First-principles data

Vacancy-assisted Co migration in titanium nitride (space group Fm-3m, no. 225) (occupying the Ti lattice site, associated with a missing Ti atom) was studied in RPBE on r2SCAN geometries (remark: not checked against measurements), where its impurity–vacancy binding energy (positive if attractive) equals 0.05 eV.